Within PBE0-D3(BJ), the gas-phase reaction SiCl3(acac) → SiCl2(acac) + Cl (acac: acetylacetonato) is found to have a bond dissociation enthalpy at 298 K of 276.6 kJ/mol and a reaction entropy at 298 K and 1 bar of 131 J/(mol K).

O_P in zinc-blende gallium phosphide (charge -1, atom: P with 4 Ga at 2.35 to 2.76 Å, 3.3 Å from the defect) was studied in HSE06 ΔSCF on r²SCAN geometries (remark: such values missed their lab check, which had only other elements), where its P 2p BE shift vs. pristine crystal equals -0.64 eV.

the chromium–yttrium neutral-atom pair in isolation (lowest state found, impact parameter b = 0, vs. Ecm) was studied in scalar-relativistic ωB97M-V (remark: not checked against measurements), where its internuclear separation at closest approach for E = 1000 eV equals 0.578 Å and its internuclear separation at closest approach for E = 3000 eV equals 0.3987 Å.

Within scalar-relativistic ωB97M-V, the titanium–molybdenum neutral-atom pair in isolation (lowest-energy electronic solution found, classical scattering integral over the repulsive part of the pair potential, energy as ECM) (remark: not checked against measurements) is found to have a σMT(E = 100 eV) of 3.62 Å², a σMT(E = 300 eV) of 2.36 Å², a σMT(E = 1000 eV) of 1.33 Å² and a σMT(E = 3000 eV) of 0.666 Å².

Within scalar-relativistic MP2, the lanthanum–bismuth neutral-atom pair in isolation (lowest state found, impact parameter b = 0, vs. Ecm) (remark: not checked against measurements) is found to have an internuclear separation at closest approach for E = 300 eV of 1.068 Å, an internuclear separation at closest approach for E = 1000 eV of 0.796 Å and an internuclear separation at closest approach for E = 3000 eV of 0.585 Å.

interstitial carbon at the commensurate interface between Ru(0001) and silicon-terminated CoSi2(111) (0.86 nm² of interface per solute atom, supercell with 7:13 surface cells, rotation angle 5.2°, in-plane strains in Ru of 2% and 2%) was studied in RPBE (remark: the same calculation in r2SCAN missed its lab check; an idealized interface, with no sites tried inside the Ru; the conductor would break within itself first), where its Rice-Wang change in work of separation per solute atom, solute on the Ru fracture surface (negative if embrittling) equals -0.55 eV.

Within HSE06 on r²SCAN+rVV10 geometries, GaN:Be,O (layered hexagonal, planarity enforced, Be = 4.17% of cations, O = 4.17% of anions) (relaxed lattice parameters and positions (zero stress), one Ga46Be2N46O2 SQS, no configurational averaging) (remark: not checked against measurements) is found to have a valence-band-edge shift from the wurtzite phase, referenced to the anions of 0.51 eV and a conduction band minimum relative to that of the wurtzite phase, anion-aligned of -0.06 eV.

Within binary-encounter-Bethe (BEB) theory on Hartree-Fock orbitals with an ωB97M-V threshold, gaseous tmeda (name: tetramethylethylenediamine) (remark: not checked against measurements) is found to have a 70 eV total electron ionisation (EI) cross-section of 20.5 Å², a 100 eV total electron ionisation (EI) cross-section of 20.1 Å², a 200 eV total electron ionisation (EI) cross-section of 16.1 Å², a 500 eV total electron ionisation (EI) cross-section of 9.48 Å² and a 1000 eV total electron ionisation (EI) cross-section of 5.76 Å².